Task: estimate the r2SCAN+rVV10 result for the etch step (*O)3Si(NH2) + HF(g) → (*O)2SiF(NH2) + *OH (HF breaking the Si-O back bond) on α-cristobalite SiO2(101) surface with 4.9 single silanols/nm² (1.63 nm² cell).
Answer: length of the new Si-F bond in the product 1.60 Å and length of the new O-H bond in the product 0.96 Å

Q: What does DFT-r2SCAN give for an O atom (neighbours Ga at 1.82 Å (which has 4 O), In at 2.14 Å (4 O), In at 2.19 Å (6 O); 2.94 Å from the defect) at an O vacancy holding two H (charge 0; as two H on metals; the missing O was bonded to 2 In and 2 Zn; nearest metals In at 2.0 Å, Zn at 2.2 Å, In at 2.3 Å, Zn at 2.5 Å and Zn at 3.5 Å) in InGaZnO4 in a low-density amorphous state at 5.53 g/cm³ (remark: such values missed their lab check; a learned potential made the glass)?
A: The quadrupole coupling C_Q of ¹⁷O is 5.72 MHz and the field-gradient asymmetry η is 0.43.

Task: estimate the ωB97M-V//r2SCAN+rVV10 result for the ligand transfer F* + NbCl5 → Cl* + NbFCl4, which hands Cl to a top Hf atom (originally bonded to 5 F and 1 O) on amorphous HfO2 with 6.7 F per nm² (1.19 nm² cell) (remark: r2SCAN+rVV10 missed its lab check on barriers; a higher saddle may lie on the way; a lower path may exist; one patch of a glass that a learned potential made; the barrier may be largely the molecule's release from another site; the ligand ends on another atom; the surface is metastable, as it has a lower form).
Answer: overall barrier (largest rise from any state to a later one, desorption included) 1.52 eV

Q: What does rev-vdW-DF2 give for adsorbed SiCl on the (0001) surface of ruthenium (1.02 nm² cell) (remark: at best metastable in rev-vdW-DF2)?
A: The work function (12.8 per nm²) is 5.15 eV and the mean Bader charge per adsorbate (12.8 per nm²) is 0.39 e.

Task: estimate the transition-state theory on HSE06-D3(BJ)//r2SCAN+rVV10 result for the reaction Si-H* + Hf(NMe2)4 → Si-Hf(NMe2)3* + HNMe2 (Hf(NMe2)4 = tetrakis(dimethylamido)hafnium) at a full inhibitor layer of butylphosphonic acid (bound by BuPO3H2 + H* → PC4H10O3* + H2; 5.1 per nm²), less one molecule per cell, on Si(100) (2×1) reconstructed surface with every dimer atom capped by one H (1.18 nm² cell, gas at 10 Pa) (remark: not checked against measurements; a structure isn't fully relaxed; a surface atom is drawn up, over an unknown barrier; from a constrained structure, not a true saddle; its electronic state is in doubt; other bonds change too; with estimated vibrations).
Answer: log10 of the rate constant of the reaction from the adsorbed state in s⁻¹ (250 °C) -63.4

Q: What does ωB97M-V/C-PCM//B3LYP-D4 give for the wet-etch step in which F⁻(aq) cleaves the Si-O bond of SiF3-OB(OH)2 (model cluster for borosilicate glass) (3 further explicit waters, etchant at 1 mol/L, associative path) (remark: this method missed its lab check)?
A: The Gibbs energy of the fourth transition state relative to the separated reactants (Si-O breaks, 25 °C) is -28.8 kJ/mol and the Gibbs energy of the product complex relative to the separated reactants (25 °C) is -50.5 kJ/mol.